DFT results

formula	space group	case	theory	remark	ω_max(Γ) [cm⁻¹]
tetragonal Ni2Ru2Mo	I4mm, #107	[001], [110] shear strain component = +3%	GGA-PBEsol	without LO-TO splitting	259